Computed values

H2 adsorbed on a full inhibitor layer of butanoic acid (bound by nPrCOOH + NH2* → C4H7O2* + NH3; 4.3 per nm²) on a-Si3N4 with 4.3 NH2/nm² and 4.3 NH/nm² (in-plane cell area 1.16 nm²) was studied in transition-state theory on optB88-vdW//r²SCAN+rVV10 (remark: r2SCAN+rVV10 missed its lab check on layers' densities and losses; one patch of a glass that a learned potential made; the slab has a lower form), where its Arrhenius activation energy of molecular desorption at 250 °C equals 0.03 eV, its log10(k_des/s⁻¹) for molecular desorption at 150 °C equals 12.4, its log10(k_des/s⁻¹) for molecular desorption at 250 °C equals 12.4, its log10(k_des/s⁻¹) for molecular desorption at 350 °C equals 12.5 and its log10(k_des/s⁻¹) for molecular desorption at 450 °C equals 12.5. (cyclopentadienyl)tris(dimethylamido)hafnium adsorbed on a full inhibitor layer of butanoic acid (bound by nPrCOOH + OH* → C4H7O2* + H2O; 3.4 per nm²), less one molecule per cell, on amorphous SiO2 with 4.1 OH per nm² (1.45 nm² cell) was studied in transition-state theory on ωB97M-V//r²SCAN+rVV10 (remark: not checked against measurements; one patch of a glass that a learned potential made; the slab has a lower form; with estimated vibrations), where its Arrhenius activation energy of molecular desorption at 250 °C equals 1.20 eV, its log10(k_des/s⁻¹) for molecular desorption at 150 °C equals 4.8, its log10(k_des/s⁻¹) for molecular desorption at 250 °C equals 7.6 and its log10(k_des/s⁻¹) for molecular desorption at 350 °C equals 9.4. Within transition-state theory on r²SCAN+rVV10, MoCl5 adsorbed on a full inhibitor layer of pyridine (bound by pyridine → pyridine*; 2.5 per nm²) on bare Ru(0001) (1.57 nm² cell) (remark: not checked against measurements; with estimated vibrations) is found to have an Arrhenius activation energy of molecular desorption at 400 °C of 2.58 eV, a log₁₀ of the Arrhenius prefactor for desorption of the intact molecule, in s⁻¹, at 400 °C of 18.6, a log10(k_des/s⁻¹) for molecular desorption at 250 °C of -6.3, a log10(k_des/s⁻¹) for molecular desorption at 400 °C of -0.7 and a log10(k_des/s⁻¹) for molecular desorption at 550 °C of 2.8. Within transition-state theory on r²SCAN+rVV10, tricarbonyl(cycloheptatriene)molybdenum adsorbed on a full inhibitor layer of aniline (bound by aniline → C6H6N* + ½ H2; 2.6 per nm²) on bare Mo(110) (1.54 nm² cell) (remark: not checked against measurements; with estimated vibrations) is found to have an Arrhenius activation energy of molecular desorption at 250 °C of 0.63 eV, a log₁₀ of the Arrhenius prefactor for desorption of the intact molecule, in s⁻¹, at 250 °C of 17.9, a log10(k_des/s⁻¹) for molecular desorption at 150 °C of 10.4, a log10(k_des/s⁻¹) for molecular desorption at 250 °C of 11.8 and a log10(k_des/s⁻¹) for molecular desorption at 350 °C of 12.8. WF6 adsorbed on amorphous Al2O3 with 7.2 OH/nm² (in-plane cell area 1.11 nm²) was studied in transition-state theory on HSE06-D3(BJ)//r²SCAN+rVV10 (remark: not checked against measurements; includes a surface proton's move; one patch of a glass that a learned potential made; the slab has a lower form), where its Arrhenius activation energy of molecular desorption at 250 °C equals 1.73 eV, its log10(k_des/s⁻¹) for molecular desorption at 150 °C equals -2.0, its log10(k_des/s⁻¹) for molecular desorption at 250 °C equals 1.9, its log10(k_des/s⁻¹) for molecular desorption at 350 °C equals 4.6 and its log10(k_des/s⁻¹) for molecular desorption at 450 °C equals 6.5. Bis(dimethylamino)dimethylsilane adsorbed on native oxide of molybdenum, modeled as amorphous MoO3 with 4.1 OH per nm² (in-plane cell area 1.46 nm²) was studied in transition-state theory on optB88-vdW//r²SCAN+rVV10 (remark: not checked against measurements; an electron probably moves on adsorption; one patch of a glass that a learned potential made; the adsorbed molecule is an ion), where its Arrhenius activation energy of molecular desorption at 250 °C equals 1.21 eV, its log10(k_des/s⁻¹) for molecular desorption at 150 °C equals 3.4, its log10(k_des/s⁻¹) for molecular desorption at 250 °C equals 6.2, its log10(k_des/s⁻¹) for molecular desorption at 350 °C equals 8.0 and its log10(k_des/s⁻¹) for molecular desorption at 450 °C equals 9.3. Within transition-state theory on r²SCAN+rVV10, (cyclopentadienyl)tris(dimethylamido)hafnium adsorbed on a full inhibitor layer of aniline (bound by aniline → C6H6N* + ½ H2; 2.0 per nm²) on pristine W(110) (in-plane cell area 1.48 nm²) (remark: not checked against measurements; its electronic state is in doubt; with estimated vibrations) is found to have an Arrhenius activation energy of molecular desorption at 250 °C of 1.00 eV, a log₁₀ of the Arrhenius prefactor for desorption of the intact molecule, in s⁻¹, at 250 °C of 19.1, a log10(k_des/s⁻¹) for molecular desorption at 150 °C of 7.1, a log10(k_des/s⁻¹) for molecular desorption at 250 °C of 9.5 and a log10(k_des/s⁻¹) for molecular desorption at 350 °C of 11.0. HfCl4 adsorbed on a full inhibitor layer of ethanol (bound by EtOH + OH* → C2H5O* + H2O; 5.9 per nm²) on amorphous HfO2 with 6.7 OH per nm² (1.19 nm² cell) was studied in transition-state theory on rev-vdW-DF2//r²SCAN+rVV10 (remark: not checked against measurements; one patch of a glass that a learned potential made; with estimated vibrations), where its Arrhenius activation energy of molecular desorption at 250 °C equals 0.37 eV, its log10(k_des/s⁻¹) for molecular desorption at 150 °C equals 12.1 and its log10(k_des/s⁻¹) for molecular desorption at 250 °C equals 12.9. Within transition-state theory on optB88-vdW//r²SCAN+rVV10, HfCl4 adsorbed on a full inhibitor layer of aniline (bound by aniline + OH* → C6H6N* + H2O; 3.9 per nm²), less one molecule per cell, on amorphous Ta2O5 with 4.7 OH/nm² (in-plane cell area 1.27 nm²) (remark: not checked against measurements; one patch of a glass that a learned potential made; the slab has a lower form; with estimated vibrations) is found to have an Arrhenius activation energy of molecular desorption at 250 °C of 1.13 eV, a log10(k_des/s⁻¹) for molecular desorption at 150 °C of 4.2, a log10(k_des/s⁻¹) for molecular desorption at 250 °C of 6.8 and a log10(k_des/s⁻¹) for molecular desorption at 350 °C of 8.6. MoO2Cl2 adsorbed on a full inhibitor layer of 3-hexyne (bound by hexyne → C6H9* + H*; 2.6 per nm²), less one molecule per cell, on bare C54-phase TiSi2(001) (in-plane cell area 1.57 nm²) was studied in transition-state theory on optB88-vdW//r²SCAN+rVV10 (remark: not checked against measurements; its electronic state is in doubt; the slab has a lower form; with estimated vibrations), where its Arrhenius activation energy of molecular desorption at 400 °C equals 4.37 eV, its log10(k_des/s⁻¹) for molecular desorption at 250 °C equals -24.3, its log10(k_des/s⁻¹) for molecular desorption at 400 °C equals -14.8 and its log10(k_des/s⁻¹) for molecular desorption at 550 °C equals -8.9. Within transition-state theory on r²SCAN+rVV10, SnCl4 adsorbed on amorphous Si2N2O functionalized with NH2 at 1.7/nm², OH at 3.4/nm² and NH at 3.4/nm² (in-plane cell area 1.18 nm²) (remark: not checked against measurements; one patch of a glass that a learned potential made; the slab has a lower form) is found to have an Arrhenius activation energy of molecular desorption at 250 °C of 1.26 eV, a log₁₀ of the Arrhenius prefactor for desorption of the intact molecule, in s⁻¹, at 250 °C of 18.4, a log10(k_des/s⁻¹) for molecular desorption at 150 °C of 3.3, a log10(k_des/s⁻¹) for molecular desorption at 250 °C of 6.2, a log10(k_des/s⁻¹) for molecular desorption at 350 °C of 8.2 and a log10(k_des/s⁻¹) for molecular desorption at 450 °C of 9.5. HfCl4 adsorbed on a full inhibitor layer of methanethiol (bound by MeSH → CH3S* + ½ H2; 6.1 per nm²) on pristine Cu(111) (in-plane cell area 1.48 nm²) was studied in transition-state theory on rev-vdW-DF2//r²SCAN+rVV10 (remark: not checked against measurements; the inhibitors move aside, over an unknown barrier; with estimated vibrations), where its Arrhenius activation energy of molecular desorption at 250 °C equals 0.66 eV, its log10(k_des/s⁻¹) for molecular desorption at 150 °C equals 9.0, its log10(k_des/s⁻¹) for molecular desorption at 250 °C equals 10.5 and its log10(k_des/s⁻¹) for molecular desorption at 350 °C equals 11.5. Within transition-state theory on optB88-vdW//r²SCAN+rVV10, MoO2Br2 adsorbed on hydroxylated m-ZrO2(-111) with 4.5 bridging OH/nm² (in-plane cell area 1.33 nm²) (remark: not checked against measurements; includes a rearrangement of the surface; the adsorbed molecule has a nearly broken bond) is found to have an Arrhenius activation energy of molecular desorption at 250 °C of 2.25 eV, a log10(k_des/s⁻¹) for molecular desorption at 150 °C of -8.7, a log10(k_des/s⁻¹) for molecular desorption at 250 °C of -3.6, a log10(k_des/s⁻¹) for molecular desorption at 350 °C of -0.1 and a log10(k_des/s⁻¹) for molecular desorption at 450 °C of 2.4. MoF6 adsorbed on amorphous WO3 with 4.1 OH/nm² (model of the native oxide on W) (in-plane cell area 1.46 nm²) was studied in transition-state theory on rev-vdW-DF2//r²SCAN+rVV10 (remark: not checked against measurements; one patch of a glass that a learned potential made), where its Arrhenius activation energy of molecular desorption at 250 °C equals 0.27 eV, its log10(k_des/s⁻¹) for molecular desorption at 150 °C equals 12.0, its log10(k_des/s⁻¹) for molecular desorption at 250 °C equals 12.7 and its log10(k_des/s⁻¹) for molecular desorption at 350 °C equals 13.1. Within transition-state theory on optB88-vdW//r²SCAN+rVV10, (dimethylamino)trimethylsilane adsorbed on hydroxylated rutile SnO2(110), with 4.7 terminal OH and 4.7 bridging OH per nm² (in-plane cell area 1.29 nm²) (remark: not checked against measurements; a lower, reacted state exists; sensitive to the slab's thickness) is found to have an Arrhenius activation energy of molecular desorption at 250 °C of 0.82 eV, a log10(k_des/s⁻¹) for molecular desorption at 150 °C of 8.0, a log10(k_des/s⁻¹) for molecular desorption at 250 °C of 9.8, a log10(k_des/s⁻¹) for molecular desorption at 350 °C of 11.1 and a log10(k_des/s⁻¹) for molecular desorption at 450 °C of 12.0. Within transition-state theory on optB88-vdW//r²SCAN+rVV10, MoO2Cl2 adsorbed on a full inhibitor layer of thiophene (bound by thiophene → C4H3S* + ½ H2; 3.9 per nm²), less one molecule per cell, on pristine (100) surface of TiN (in-plane cell area 1.78 nm²) (remark: not checked against measurements; its electronic state is in doubt; with estimated vibrations) is found to have an Arrhenius activation energy of molecular desorption at 400 °C of 3.86 eV, a log10(k_des/s⁻¹) for molecular desorption at 250 °C of -18.1, a log10(k_des/s⁻¹) for molecular desorption at 400 °C of -9.8 and a log10(k_des/s⁻¹) for molecular desorption at 550 °C of -4.6. Butanal adsorbed on pristine Pt(111) (in-plane cell area 1.07 nm²) was studied in transition-state theory on r²SCAN+rVV10 (remark: its electronic state is in doubt), where its Arrhenius activation energy of molecular desorption at 250 °C equals 0.90 eV, its log₁₀ of the Arrhenius prefactor for desorption of the intact molecule, in s⁻¹, at 250 °C equals 18.3, its log10(k_des/s⁻¹) for molecular desorption at 150 °C equals 7.5, its log10(k_des/s⁻¹) for molecular desorption at 250 °C equals 9.6, its log10(k_des/s⁻¹) for molecular desorption at 350 °C equals 11.0 and its log10(k_des/s⁻¹) for molecular desorption at 450 °C equals 12.0. Trimethylaluminium adsorbed on Cu2O(100) with bridging OH at an areal density of 5.6/nm², standing in for copper's native oxide (in-plane cell area 1.43 nm²) was studied in transition-state theory on rev-vdW-DF2//r²SCAN+rVV10 (remark: not checked against measurements), where its Arrhenius activation energy of molecular desorption at 250 °C equals 1.06 eV, its log10(k_des/s⁻¹) for molecular desorption at 150 °C equals 5.3, its log10(k_des/s⁻¹) for molecular desorption at 250 °C equals 7.8, its log10(k_des/s⁻¹) for molecular desorption at 350 °C equals 9.4 and its log10(k_des/s⁻¹) for molecular desorption at 450 °C equals 10.5. Within transition-state theory on r²SCAN+rVV10, MoO2Cl2 adsorbed on a full inhibitor layer of butanethiol (bound by BuSH → C4H9S* + ½ H2; 6.1 per nm²), less one molecule per cell, on bare Co(0001) (1.47 nm² cell) (remark: not checked against measurements; with estimated vibrations) is found to have an Arrhenius activation energy of molecular desorption at 400 °C of 1.98 eV, a log₁₀ of the Arrhenius prefactor for desorption of the intact molecule, in s⁻¹, at 400 °C of 17.2, a log10(k_des/s⁻¹) for molecular desorption at 250 °C of -1.9, a log10(k_des/s⁻¹) for molecular desorption at 400 °C of 2.4 and a log10(k_des/s⁻¹) for molecular desorption at 550 °C of 5.1. MoOF4 adsorbed on amorphous TiO2 with 4.1 OH/nm² (in-plane cell area 1.46 nm²) was studied in transition-state theory on r²SCAN+rVV10 (remark: not checked against measurements; one patch of a glass that a learned potential made), where its Arrhenius activation energy of molecular desorption at 250 °C equals 1.37 eV, its log₁₀ of the Arrhenius prefactor for desorption of the intact molecule, in s⁻¹, at 250 °C equals 18.1, its log10(k_des/s⁻¹) for molecular desorption at 150 °C equals 1.7, its log10(k_des/s⁻¹) for molecular desorption at 250 °C equals 4.9, its log10(k_des/s⁻¹) for molecular desorption at 350 °C equals 7.0 and its log10(k_des/s⁻¹) for molecular desorption at 450 °C equals 8.5.